Simulation summary

Formula, Space group, Theory, Remark, Result
ordered CaS₀.₂₅Se₀.₇₅, P4/mmm, DFT (r2SCAN), -, E_f -2.35 eV per atom
Li1 Rh6 Si4, P-6m2, DFT-PBEsol, without LO-TO splitting, highest-frequency Γ mode without LO–TO splitting 423 cm^-1
As1 Gd2 N1, P4/mmm, DFT (r2SCAN), -, E_f -1.34 eV per atom
Au1 O2 Rb1, Cmcm, DFT-PBEsol, without LO-TO splitting, highest-frequency Γ mode without LO–TO splitting 602 cm^-1
ordered AgCl₀.₇₅Br₀.₂₅, I-42m, DFT (r2SCAN), without LO-TO splitting, highest-frequency Γ mode without LO–TO splitting 195 cm^-1
Al1 Nb1, P4/nmm, BLYP, -, cell volume per atom 18.1 Å³ per atom
Ta5Mo, Cmmm, r2SCAN+SOC, -, average DOS within approximately ±0.4 eV of the Fermi level 1.131 states/eV per atom
CsLiAg2Br4, I222, rSCAN, -, calculated band gap Eg 2.59 eV